Formula & Case & Functional & Remark & Result \\
\hline
surface reaction cyclo[CCCHCHCH](ads) → cyclo[CCCCHCH](ads) + H(ads) on IrAl(110) with mixed Al/Ir termination & - & r2SCAN+rVV10//rev-vdW-DF2 & not checked against measurements & Δ_rE for separately adsorbed species 1.16 eV \\
clean (100) facet of TiN & ordered monolayer of the phosphonic acid C10H6F17O3P (R-PO(OH)2 → RPO3* + H2, R = 1H,1H,2H,2H-perfluorodecyl), 3.2 molecules per square nanometre, with 2 in the computational cell & rev-vdW-DF2 & this kind of calculation missed its lab check & coating thickness t (highest atom of the surface before coating to highest atom of the monolayer, H ignored) 14.9 Å \\
amorphous Ga2O3 & Ga atom (bonded to 5 O at 1.88 to 1.97 Å), defect-free, quenched sample 2 & r2SCAN with semicore states & such values missed their lab check; a learned potential made the glass & ⁷¹Ga quadrupole coupling C_Q (eQV_zz/h) 22.0 MHz \\
the gas-phase dissociative ionization e⁻ + SiMe3(OtBu) → SiMe3⁺ + OtBu + 2 e⁻ & - & B2GP-PLYP-D3(BJ)//ωB97X-D3(BJ) & not checked against measurements & thermodynamic energy threshold E_thr at 0 K 11.25 eV \\
hydroxylated α-Al2O3(0001), with 15.3 bridging OH per nm² & O atom (in C10H14IrO4; bonded to C and Ir; O-C 1.29 Å, O-Ir 2.05 Å) of the adsorbed product of the step O-H* + Ir(acac)3 → O-Ir(acac)2* + Hacac, coverage 0.73 per nm² & HSE06 ΔSCF on r2SCAN+rVV10 geometries & its lab check passed, but had no case like this; the product may have lower forms & binding energy E_b of the oxygen 1s level with respect to the vacuum level of the surface without adsorbates (calibrated to one measured line) 535.75 eV; O 1s chemical shift referenced to the substrate's own O 1s line 1.60 eV \\
interstitial H in amorphous Ga-Zn oxide (Ga:Zn = 1:2) & 156-atom sample no. 2 & DD-PBE0 & a learned potential made the glass; not checked against measurements & thermodynamic transition level (+1/-1) below E_C (most favorable site per charge state, only hydride configurations at q = -1) -0.27 eV; +1/-1 transition level depth below the conduction band edge, from the global-minimum site of each charge state -0.17 eV \\
gaseous [Al(OSiMe3)3]2 & - & PBE0-D3(BJ) & - & shortest Al-O bond length (center to ligand) 1.687 Å; maximum centre–ligand Al–O bond distance 1.827 Å; partial charge on the central Al from IAO population analysis 1.38 e; q(Al) of the central atom from Bader analysis 2.56 e; separation of the two central atoms 2.695 Å \\
cyclo[C(CH3)(SiH)CHCHCHCH]* → cyclo[C(CH3)(Si)CHCHCHCH]* + H* on Si-terminated PtSi(011) (b < a < c) & - & optB88-vdW//rev-vdW-DF2 & the same calculation in rev-vdW-DF2 missed its lab check & activation energy from the adsorbed reactant 0.52 eV \\
amorphous-phase InGaZnO4 & Ga atom (bonded to 4 O; 2.47 Å from the defect) at interstitial H (charge -1; as a hydroxyl; nearest metals Ga at 2.5 Å, Ga at 2.5 Å, Zn at 2.6 Å, Zn at 3.0 Å and In at 3.3 Å) & LAK on r2SCAN geometries & such values missed their lab check; a learned potential made the glass; it may ionize in a larger cell; metals trap two of the electrons, and in HSE06 such forms are almost never as stable as charge +1; includes a lasting rearrangement of the glass; the sign means little, as η is near 1 & ⁷¹Ga quadrupole coupling C_Q (eQV_zz/h) -26.4 MHz \\
P21/c-HfO2 & ε_xx = ε_yy = -3% referred to the polar phase's (001) plane, this phase's own lowest-energy orientation & r2SCAN+rVV10 & - & ECN(Hf) 6.6; average length of bonds to Hf 2.099 Å; ECN(O) 3.4; average length of bonds to O 2.098 Å \\
gas-phase dissociative electron attachment e⁻ + MnCpF → MnCp⁻ + F & - & B2GP-PLYP-D3(BJ)//ωB97X-D3(BJ) & not checked against measurements & thermodynamic energy threshold E_thr at 0 K 4.68 eV \\
4H-silicon carbide & W_Si, most stable configuration of each charge state & HSE06 & not checked against measurements & relaxation volume in charge state +1 with the Fermi level at the valence band maximum 6.4 Å3; relaxation volume for q = +1, E_F at the CBM 6.7 Å3; biaxial strain coefficient of the formation energy ((001) plane, tensile strain positive) in charge state +1, Fermi energy at the valence-band maximum -242 meV/%; strain derivative of the defect formation energy for uniaxial stress along [100] (tensile strain positive), charge state +1, E_F at the VBM, minimum over defect orientations -104 meV/%; maximum strain derivative of the defect formation energy over orientations, uniaxial tension along [100], charge state +1, Fermi level at the VBM -78 meV/% \\
reaction Ir(CH3NC(CH2)NCH3)* → Ir* + CH3NC(CH2)NCH3* on Si-terminated IrSi(011) (axes b < a < c) & - & r2SCAN+rVV10//rev-vdW-DF2 & this method puts whole depositions too far uphill & Δ_rE for separately adsorbed species 0.78 eV \\
a (110) superlattice of rutile TiO2 and GeO2 & 1 and 1 cation planes in turn, stress-free, space group Pmmm & r2SCAN+rVV10 & not checked against measurements & effective co-ordination number of germanium 6; largest Ge displacement magnitude u_max from ideal positions 0.00 Å; largest O displacement magnitude u_max from ideal positions 0.04 Å \\
bare W(110) against amorphous Si3N4 having 4.3 NH2 and 4.3 NH sites per nm² & initial uptake of HfCl4 after the inhibitor 3-hexyne (100 Pa; a full layer wherever it stays), p_precursor = 10 Pa & transition-state theory on optB88-vdW//r2SCAN+rVV10 (no better than guessing on published processes) & r2SCAN+rVV10 missed its lab check on sticking probabilities; first steps on ideal surfaces, not a film's selectivity; one patch of a glass that a learned potential made; the limits are for a further step that takes 1 s or no time; the slab has a lower form; this approach missed its lab check on selectivity; uptake on Si3N4 may be too high; uptake on W(110) may be too low & lower bound on the base-10 logarithm of the uptake rate on W(110) relative to Si3N4 at 150 °C -28.8; lower bound on the base-10 logarithm of the uptake rate on W(110) relative to Si3N4 at 250 °C -26.7; lower bound on the base-10 logarithm of the uptake rate on W(110) relative to Si3N4 at 350 °C -25.2; upper bound on log10 of the uptake-rate ratio, W(110) to Si3N4, at 150 °C -19.6; upper bound on log10 of the uptake-rate ratio, W(110) to Si3N4, at 250 °C -16.9; upper bound on log10 of the uptake-rate ratio, W(110) to Si3N4, at 350 °C -15.0 \\
pristine Ru(0001) & tetrakis(tert-butoxo)hafnium adsorbed on a full inhibitor layer of butanal (bound by butanal → C4H7O* + ½ H2; 3.8 per nm²), A = 1.57 nm² per cell & r2SCAN+rVV10 & - & minimum interatomic distance between Hf of the adsorbed molecule and H of the inhibitor layer 3.04 Å; z(Hf, precursor) − z(top heavy atom, undisturbed layer) 2.8 Å; total Bader charge of the adsorbed molecule 0.02 e \\